First-principles data

La3LuO4Cl4 (P4mm, #99) by HSE06 → formation energy -3.27 eV per atom
LiAgCdO2 (C2/m, #12) by r2SCAN+rVV10 → formation energy -1.13 eV per atom